{"formula": "Ca₃AlO", "sg": "Pm-3m", "xc": "HSE03", "calculated band gap [eV]": 0.00}
{"formula": "Ba₂SrCaSb₂", "sg": "P-4m2", "xc": "HSE06 hybrid DFT", "remark": "doubtful: the average over energy may be far from the value at the Fermi level itself, and can even change the other way", "D(E) averaged from about 0.2 eV below to about 0.2 eV above E_F [states/eV per atom]": 1.462}
{"formula": "AuPdSb", "sg": "P2₁3", "xc": "PET-OMat-S (machine-learned potential)", "V/N [Å³/atom]": 21.4}
{"formula": "GaI", "sg": "C2/m", "xc": "rVV10", "D_calc [g/cm3]": 4.295, "mean NN distance [Å]": 2.657, "unit-cell parameter a [Å]": 9.065, "b-axis lattice constant [Å]": 4.693, "c-axis length [Å]": 7.654, "β (conventional cell) [deg]": 111.0}